First-principles data

When Ag2 N1 Ti2 in P-3m1 is calculated with a learned potential, on slabs that it relaxed and DFT didn't, the Wulff-averaged surface energy from slabs optimized by a machine learning interatomic potential without DFT relaxation is 1.58 J m-2, the fractional contribution of the dominant facet family to the Wulff surface area, using MLFF-relaxed rather than DFT-relaxed slabs is 31 %, the flatness of the Wulff polyhedron based on surface slabs relaxed only with a machine-learned force field is 1.44, the elongation of the Wulff polyhedron based on surface slabs relaxed by a machine-learned force field instead of DFT is 1 and the equilibrium morphology sphericity (slabs optimised by ML potential, not by DFT) is 0.89.

When Eu2 O4 Ti1 in I4/mmm is calculated with a learned potential, on slabs that it relaxed and DFT didn't, the Wulff-averaged surface energy from slabs optimized by a machine learning interatomic potential without DFT relaxation is 1.08 J m-2, the fractional contribution of the dominant facet family to the Wulff surface area, using MLFF-relaxed rather than DFT-relaxed slabs is 37 %, the flatness of the Wulff polyhedron based on surface slabs relaxed only with a machine-learned force field is 1.24, the elongation of the Wulff polyhedron based on surface slabs relaxed by a machine-learned force field instead of DFT is 1 and the equilibrium morphology sphericity (slabs optimised by ML potential, not by DFT) is 0.89.

We ran a learned potential, on slabs that it relaxed and DFT didn't on Au1 Pd1 Te2 in P4/mmm (face: (0 0 1)) and found that its Wulff-averaged surface energy from slabs optimized by a machine learning interatomic potential without DFT relaxation is 0.36 J m-2, its fractional contribution of the dominant facet family to the Wulff surface area, using MLFF-relaxed rather than DFT-relaxed slabs is 38 %, its flatness of the Wulff polyhedron based on surface slabs relaxed only with a machine-learned force field is 1, its elongation of the Wulff polyhedron based on surface slabs relaxed by a machine-learned force field instead of DFT is 1.07, its equilibrium morphology sphericity (slabs optimised by ML potential, not by DFT) is 0.95 and its area fraction of {001} facets in the Wulff shape (MLIP-relaxed slabs, no DFT relaxation) is 0.0 %.

When SmF3 in P-3c1 is calculated with a learned potential, on slabs that it relaxed and DFT didn't, the Wulff-averaged surface energy from slabs optimized by a machine learning interatomic potential without DFT relaxation is 0.76 J m-2, the fractional contribution of the dominant facet family to the Wulff surface area, using MLFF-relaxed rather than DFT-relaxed slabs is 50 %, the flatness of the Wulff polyhedron based on surface slabs relaxed only with a machine-learned force field is 1.02, the elongation of the Wulff polyhedron based on surface slabs relaxed by a machine-learned force field instead of DFT is 1 and the equilibrium morphology sphericity (slabs optimised by ML potential, not by DFT) is 0.90.

We ran a learned potential, on slabs that it relaxed and DFT didn't on H1 Li2 Pd1 in P3m1 (face: (0 0 1)) and found that its Wulff-averaged surface energy from slabs optimized by a machine learning interatomic potential without DFT relaxation is 0.79 J m-2, its fractional contribution of the dominant facet family to the Wulff surface area, using MLFF-relaxed rather than DFT-relaxed slabs is 48 %, its flatness of the Wulff polyhedron based on surface slabs relaxed only with a machine-learned force field is 1, its elongation of the Wulff polyhedron based on surface slabs relaxed by a machine-learned force field instead of DFT is 1.4 and its equilibrium morphology sphericity (slabs optimised by ML potential, not by DFT) is 0.92.

We ran a learned potential, on slabs that it relaxed and DFT didn't on Cu1 Li1 O2 in C2/m and found that its Wulff-averaged surface energy from slabs optimized by a machine learning interatomic potential without DFT relaxation is 0.71 J m-2, its fractional contribution of the dominant facet family to the Wulff surface area, using MLFF-relaxed rather than DFT-relaxed slabs is 52 %, its flatness of the Wulff polyhedron based on surface slabs relaxed only with a machine-learned force field is 2.22, its elongation of the Wulff polyhedron based on surface slabs relaxed by a machine-learned force field instead of DFT is 1.88 and its equilibrium morphology sphericity (slabs optimised by ML potential, not by DFT) is 0.72.

When CaBeF₄ (calcium fluoroberyllate) in I4₁/a is calculated with a learned potential, on slabs that it relaxed and DFT didn't, the Wulff-averaged surface energy from slabs optimized by a machine learning interatomic potential without DFT relaxation is 0.74 J m-2, the fractional contribution of the dominant facet family to the Wulff surface area, using MLFF-relaxed rather than DFT-relaxed slabs is 23 %, the flatness of the Wulff polyhedron based on surface slabs relaxed only with a machine-learned force field is 1.29, the elongation of the Wulff polyhedron based on surface slabs relaxed by a machine-learned force field instead of DFT is 1 and the equilibrium morphology sphericity (slabs optimised by ML potential, not by DFT) is 0.95.

We ran a learned potential, on slabs that it relaxed and DFT didn't on F6 Ni1 Sr1 in R-3m and found that its Wulff-averaged surface energy from slabs optimized by a machine learning interatomic potential without DFT relaxation is 0.41 J m-2, its fractional contribution of the dominant facet family to the Wulff surface area, using MLFF-relaxed rather than DFT-relaxed slabs is 78 %, its flatness of the Wulff polyhedron based on surface slabs relaxed only with a machine-learned force field is 1, its elongation of the Wulff polyhedron based on surface slabs relaxed by a machine-learned force field instead of DFT is 2.13 and its equilibrium morphology sphericity (slabs optimised by ML potential, not by DFT) is 0.84.

When Br1 Gd3 O4 in P4/mmm is calculated with a learned potential, on slabs that it relaxed and DFT didn't, the Wulff-averaged surface energy from slabs optimized by a machine learning interatomic potential without DFT relaxation is 0.67 J m-2, the fractional contribution of the dominant facet family to the Wulff surface area, using MLFF-relaxed rather than DFT-relaxed slabs is 56 %, the flatness of the Wulff polyhedron based on surface slabs relaxed only with a machine-learned force field is 2.38, the elongation of the Wulff polyhedron based on surface slabs relaxed by a machine-learned force field instead of DFT is 1 and the equilibrium morphology sphericity (slabs optimised by ML potential, not by DFT) is 0.81.

We ran a learned potential, on slabs that it relaxed and DFT didn't on EuF₃ (europium(III) fluoride) in Cmcm and found that its Wulff-averaged surface energy from slabs optimized by a machine learning interatomic potential without DFT relaxation is 0.68 J m-2, its fractional contribution of the dominant facet family to the Wulff surface area, using MLFF-relaxed rather than DFT-relaxed slabs is 32 %, its flatness of the Wulff polyhedron based on surface slabs relaxed only with a machine-learned force field is 1.37, its elongation of the Wulff polyhedron based on surface slabs relaxed by a machine-learned force field instead of DFT is 1 and its equilibrium morphology sphericity (slabs optimised by ML potential, not by DFT) is 0.89.

When Y2Ni2Br in P63/mmc is calculated with a learned potential, on slabs that it relaxed and DFT didn't, the Wulff-averaged surface energy from slabs optimized by a machine learning interatomic potential without DFT relaxation is 0.77 J m-2, the fractional contribution of the dominant facet family to the Wulff surface area, using MLFF-relaxed rather than DFT-relaxed slabs is 53 %, the flatness of the Wulff polyhedron based on surface slabs relaxed only with a machine-learned force field is 2.55, the elongation of the Wulff polyhedron based on surface slabs relaxed by a machine-learned force field instead of DFT is 1 and the equilibrium morphology sphericity (slabs optimised by ML potential, not by DFT) is 0.81.